r²SCAN gives AuCuPd2 (R-3m, no. 166) a ρλ product along the least favorable axis of 14.1 ×10⁻¹⁶ Ω m².
r²SCAN gives InRhEu (Pnma, no. 62) a ρλ product along the least favorable axis of 22.4 ×10⁻¹⁶ Ω m² and a transport spin polarization P_t of -37 %.
r²SCAN predicts that IrScCa2O6 (C2/m, no. 12) has a ρλ product along the least favorable axis of 42.5 ×10⁻¹⁶ Ω m² and a transport spin polarization P_t of -100 %.
r2SCAN+U gives CrAgOF4 (P-1, no. 2) a ρλ product along the least favorable axis of 255 ×10⁻¹⁶ Ω m² and a transport spin polarization P_t of 100 %.
r²SCAN predicts that AlPtPdY (P-3m1, no. 164) has a ρλ product along the least favorable axis of 20.1 ×10⁻¹⁶ Ω m².
r²SCAN predicts that CmCuZnP2 (P3m1) has a ρλ product along the least favorable axis of 263 ×10⁻¹⁶ Ω m² and a transport spin polarization P_t of 100 %.
r²SCAN gives RhTa2Ti2 (I4/mmm, no. 139) a ρλ product along the least favorable axis of 22.5 ×10⁻¹⁶ Ω m².
r²SCAN predicts that Ti5Te4 (I4/m, no. 87) has a ρλ product along the least favorable axis of 77.9 ×10⁻¹⁶ Ω m².
r²SCAN predicts that TiScSe3 (C2/m, no. 12) has a ρλ product along the least favorable axis of 297 ×10⁻¹⁶ Ω m².
r²SCAN gives Sn2GaAg (P4/mmm, no. 123) a ρλ product along the least favorable axis of 13.7 ×10⁻¹⁶ Ω m².
r²SCAN gives Y2CuZn4Al3 (P-4m2) a ρλ product along the least favorable axis of 16.6 ×10⁻¹⁶ Ω m².
r²SCAN predicts that Pt5La (P6/mmm, no. 191) has a ρλ product along the least favorable axis of 15.1 ×10⁻¹⁶ Ω m².